Calculated properties

DFT-PBEsol run on polar orthorhombic (Pca2_1) Hf0.5Zr0.5O2, Al on 6.25% of cation sites, compensating O vacancies on 1.56% of O sites, uncompensated O vacancies on 3.12% of O sites, zero external stress, one Hf15Zr15Al2O61 SQS supercell, one domain, index 1 for the long axis and 3 for the polar axis, pointing along P relative to fluorite (remark: not checked against measurements) finished: piezoelectric constant d33,f of a clamped film (along c) = -3.83 pm/V
DFT (LDA) run on polar orthorhombic (Pca21) HfO2 with Sr on 3.12% of the cation sites and compensating vacancies on 1.56% of the O sites, (111) film at -2% biaxial strain, one quasi-random Hf31SrO63 cell, single domain, axis 1 the long one and 3 along the polarization as counted from fluorite (remark: not checked against measurements) finished: piezoelectric constant d33,f of a clamped film (along its normal) = -3.08 pm/V
DFT-r2SCAN run on scandium-doped wurtzite AlN (16.7% of cation sites), single-domain (0001) epitaxial film, -3% biaxial strain, alloy modeled by one Al40Sc8N48 SQS (remark: not checked against measurements) finished: piezoelectric constant d33,f of a clamped film (along its normal) = 3.14 pm/V
r2SCAN+rVV10 run on lanthanum-doped wurtzite GaN (16.7% of cation sites), single-domain (0001) epitaxial film, +1% biaxial strain, alloy modeled by one Ga40La8N48 SQS (remark: this method missed its lab check) finished: piezoelectric constant d33,f of a clamped film (along its normal) = 3.73 pm/V
DFT-r2SCAN run on boron-doped wurtzite GaN (8.33% of cation sites), single-domain (0001) epitaxial film, +1% biaxial strain, alloy modeled by one Ga44B4N48 SQS (remark: the same calculation in r2SCAN+rVV10 missed its lab check) finished: piezoelectric constant d33,f of a clamped film (along its normal) = 1.75 pm/V
DFT-PBEsol run on gadolinium-doped wurtzite AlN (8.33% of cation sites), single-domain (0001) epitaxial film, -2% biaxial strain, alloy modeled by one Al44Gd4N48 SQS (remark: the same calculation in r2SCAN+rVV10 missed its lab check) finished: piezoelectric constant d33,f of a clamped film (along its normal) = 3.66 pm/V
DFT-r2SCAN run on O-deficient orthorhombic Pca2_1 ZrO2 with uncompensated vacancies on 1.56% of the O sites, single-domain (001)-oriented film, -2% biaxial strain, Zr32O63 supercell, axis 1 along the long axis, axis 3 along the polarization referenced to fluorite (remark: not checked against measurements) finished: piezoelectric constant d33,f of a clamped film (along its normal) = -2.48 pm/V
DFT (LDA) run on germanium-doped ZrO2 in the polar Pca2_1 phase, Ge on 6.25% of cation sites, coherently strained (001) film, 0% biaxial, disorder represented by one Zr30Ge2O64 quasirandom cell, single ferroelectric domain, 1-axis long, 3-axis parallel to the fluorite-referenced polarization (remark: not checked against measurements) finished: piezoelectric constant d33,f of a clamped film (along its normal) = -5.13 pm/V
DFT (LDA) run on wurtzite AlN with Mg on 16.7% of the cation sites and Si on 16.7% of the cation sites, (0001) film at 0% biaxial strain, one quasi-random Al32Mg8Si8N48 cell, single domain (remark: the same calculation in r2SCAN+rVV10 missed its lab check) finished: piezoelectric constant d33,f of a clamped film (along its normal) = 4.71 pm/V
r2SCAN+rVV10 run on polar orthorhombic (Pca21) Hf0.5Zr0.5O2 with Gd on 6.25% of the cation sites and compensating vacancies on 1.56% of the O sites, (001) film at +1% biaxial strain, one quasi-random Hf15Zr15Gd2O63 cell, single domain, axis 1 the long one and 3 along the polarization as counted from fluorite (remark: not checked against measurements) finished: piezoelectric constant d33,f of a clamped film (along its normal) = -5.03 pm/V
r2SCAN+rVV10 run on polar orthorhombic (Pca21) HfO2 with N on 3.12% of the anion sites and compensating vacancies on 1.56% of the O sites, (111) film at -2% biaxial strain, Hf32O61N2 cell, single domain, axis 1 the long one and 3 along the polarization as counted from fluorite (remark: not checked against measurements) finished: piezoelectric constant d33,f of a clamped film (along its normal) = -2.18 pm/V
r2SCAN+rVV10 run on wurtzite AlN with 8.33% Mg and 8.33% Si on the cation sublattice, single-domain (0001) epitaxial film, +2% biaxial strain, alloy modeled by one Al40Mg4Si4N48 SQS (remark: this method missed its lab check) finished: piezoelectric constant d33,f of a clamped film (along its normal) = 6.26 pm/V